| formula | symmetry | case | method | result |
|---|---|---|---|---|
| HfTiCu | P4/nmm, tetragonal | +1.5% biaxial strain parallel to (110) | r2SCAN | near-Fermi-level density of states (DOS, window half-width ≈ 0.2 eV) 0.494 states/eV per atom; E_strain 4.264 meV per atom; average in-plane stress (σxx + σyy)/2 (tensile > 0) 2.802 GPa |
| HfVMoGa4 | I-4m2, tetragonal | - | r2SCAN | near-Fermi-level density of states (DOS, window half-width ≈ 0.2 eV) 0.506 states/eV per atom |
| GeBi2Se2Te2 | R-3m, rhombohedral | at p = 2 GPa | r2SCAN+rVV10 | near-Fermi-level density of states (DOS, window half-width ≈ 0.2 eV) 0.427 states/eV per atom |
| B2 ruthenium monoaluminide | - | - | AM05 | near-Fermi-level density of states (DOS, window half-width ≈ 0.2 eV) 0.772 states/eV per atom; mean carrier speed at the Fermi energy 5.708 10⁵ m/s |